First-principles data

Task: estimate the optB88-vdW//r2SCAN+rVV10 result for the reaction Ru(tmm)(CO)3 → Ru(tmm)(CO)2* + CO (Ru(tmm)(CO)3 = tricarbonyl(trimethylenemethane)ruthenium) at a full inhibitor layer of bis(dimethylamino)dimethylsilane (bound by SiMe2(NMe2)2 + H* → SiC4H12N* + C2H7N; 2.0 per nm²), less one molecule per cell, on a-TiO2 (4.1 OH/nm²) (surface cell area 1.46 nm²) (remark: not checked against measurements; one patch of a glass that a learned potential made).
Answer: ETS − E(separated reactants) 0.70 eV, activation barrier relative to the adsorbed state 1.65 eV, TS energy on the inhibited surface relative to that on the uninhibited surface, each at its best site -0.02 eV, reaction energy from the separated reactants to the adsorbed products 0.47 eV and energy of the separated products relative to the separated reactants 0.48 eV

Task: estimate the r2SCAN+rVV10 result for the band of the symmetric Si-C stretch of CH3 bonded to Si (one mode per cell) at the reacting site after the step Si-H* + SiMe3(NMe2) → Si-SiMe3* + HNMe2 on H-passivated 4H-SiC(0001) with one H per top-layer Si atom (1.0 nm² surface cell) (remark: the product may have lower forms).
Answer: band position (harmonic approximation) 642 cm⁻¹ and harmonic frequency of the deuterated isotopologue (D replacing H) 582 cm⁻¹

Q: What does PBEsol on rescaled r2SCAN geometries give for a free-standing 0.71 nm thick (100) film of CoSi2 (cobalt disilicide) [Fm-3m, No. 225] (thickness 5 atomic layers, two Si-terminated surfaces, plus an ordered top-side Cl adlayer, areal density 7.1 at./nm², T = 300 K, I ∥ [001]) (remark: not checked against measurements)?
A: The ballistic conductance per unit width at E − EF = -0.2 eV is 7.60 G₀/nm, the ballistic conductance per unit width at E − EF = -0.1 eV is 7.05 G₀/nm, the ballistic conductance per unit width at E − EF = +0.1 eV is 7.13 G₀/nm and the ballistic conductance per unit width at E − EF = +0.2 eV is 7.32 G₀/nm.

Task: estimate the rev-vdW-DF2 result for CH2C* → CHC* + H* on the N-terminated ε-TaN(10-11) surface (remark: this method missed its lab check).
Answer: activation energy from the adsorbed reactant 0.62 eV